DFT results

Formula & Space group & Theory & Length of lattice vector a [angstrom] & Lattice parameter c [angstrom] & Density [g/cc] & Average distance from each atom to its closest neighbor [angstrom] \\
\hline
AlRuLa$_2$O$_6$ & No. 123 & PBEsol & 3.853 & 7.693 & 7.297 & 2.057 \\